DFT results

Formula	System	Theory	Remark	Distance between the attacked B and the leaving C [Å]	B–F_mol distance at the attacked B [Å]	Separation between the incoming molecule's F and the transferred H [Å]	d(C_leaving–H_transferred) [Å]
amorphous SiBCN with 8% H (modelled as Si28B24N54C8H10)	reaction B-C + HF → B-F + H-C of one molecule with one B-C bond, at one 1.64 Å bond picked for a low product, with the attacked B bonded to 1 N and 2 C, and the leaving C to 2 B and 2 Si at angles of 91°, 117° and 121° to the bond, in the product	r2SCAN+rVV10	the glass is a bond-switching model; the molecule splits at another bond first	2.96	1.36	2.41	1.10